{"compound": "Si2SnGe", "space_group": "No. 157", "method": "r²SCAN", "elastic constant C44 [GPa]": 39.88, "isotropic Poisson ratio (VRH)": 0.218, "Vickers hardness (empirical model) [GPa]": 7.646, "longitudinal wave velocity of the polycrystalline aggregate [km s⁻¹]": 5.735, "isotropic aggregate V_S [km s⁻¹]": 3.445, "Θ_D (elastic) [K]": 392.9}
{"compound": "HgZnSeS", "space_group": "No. 156", "method": "PET-OMAD-S (machine-learned potential)", "elastic constant C44 [GPa]": 19.11, "isotropic Poisson ratio (VRH)": 0.342, "longitudinal wave velocity of the polycrystalline aggregate [km s⁻¹]": 3.601, "isotropic aggregate V_S [km s⁻¹]": 1.766, "Θ_D (elastic) [K]": 205.7}